First-principles data

According to r2SCAN+rVV10, TbO₄N (space group P-42₁m) has a formation energy of -1.83 eV per atom.
At the r2SCAN meta-GGA level, a VSr₂Cl₆(10-2) slab (space group P2₁/c) shows a surface energy of 0.23 J/m².
At the r2SCAN+U level, W₂FeLi₄SbO₁₂ (space group P1) shows a largest atomic moment of 3.94 μB and a lead of parallel spins over the best other order of -17 meV per magnetic atom.
According to r2SCAN meta-GGA, CoLa₃Ge₃ (space group Imm2) has a density of 6.63 g/cm³, an energy above competing phases of 61 meV/atom, a cohesive energy of 4.77 eV/atom and a states at Fermi level of 0.52 per eV per atom.
According to r2SCAN meta-GGA, LuHfRu2 (space group Fm-3m) has a density of 13.27 g/cm³, an energy above competing phases of 23 meV/atom, a cohesive energy of 6.50 eV/atom and a states at Fermi level of 0.40 per eV per atom.
According to HSE06 hybrid DFT, Ba2MgUO6 (space group Fm-3m) has a complexity factor of the electrons in HSE06 of 0.0, a least vertical distance from the electrons' band to the next, near its edge, in HSE06 of 0.68 eV, an assured complexity factor of the electrons in HSE06 of 0.0, an assured density-of-states mass of the electrons in HSE06 of 23.10 mₑ and a least vertical distance from the electrons' band to the next, near its edge, in HSE06, up to 5 eV of 0.68 eV.
According to HSE06 hybrid DFT, MnTl₂Cl₄ (space group I4/mmm) has a calculated least direct gap of 4.47 eV.
According to r2SCAN meta-GGA, the (112) surface of CaMgPd (space group Pnma) has a surface energy of 0.85 J/m².
According to OFR2, a Co interstitial defect (Coᵢ) in Hf₂CN (space group R-3m) has a binding energy of one added Co atom of -5.23 eV, a volume that one added Co atom takes up of 14.7 Å³ and a change of the cell's net moment with one Co atom added of 0.00 μB.
According to spin-polarised G0W0@HSE06 (with r2SCAN+U's spin-orbit coupling added), CrMn₂SbO₆ (space group R3) (start: HSE06) has a band gap by G0W0 from HSE06 with spin-orbit coupling of 4.00 eV, a splitting of the conduction edge between the spins by G0W0 from HSE06 with spin-orbit coupling of 0.00 eV and a margin from the conduction edge up to the lowest empty d level by G0W0 from HSE06 with spin-orbit coupling of 1.44 eV.
At the r2SCANh level, Al₂CaGe₂ (space group P-3m1) shows a calculated band gap of 0.14 eV.
At the r2SCAN meta-GGA level, a H interstitial defect (Hᵢ) in BiAlMg₁₄ (space group P-6m2) shows a volume that one added H atom takes up of 3.3 Å³ and a change of the cell's net moment with one H atom added of 0.00 μB.
At the r2SCAN+rVV10 level, MnP-type RhSb shows a mean energy of a set of vacancies of 1.22 eV.
According to r2SCAN+rVV10, ilmenite-type NbNaO₃ (space group R-3) has a shear modulus of 45 GPa and a Young's modulus of 116 GPa.
According to HSE06 with spin-orbit coupling, K2Nb3Cl9 (space group C2/m) has an excess of the least direct gap over the band gap by HSE06 with spin-orbit coupling of 0.03 eV and a narrowing of HSE06's band gap by spin-orbit coupling of 0.01 eV.
According to r2SCAN+rVV10, a Th₄Ge₃N₂(20-3) slab (space group C2/m) has a work function of 3.68 eV.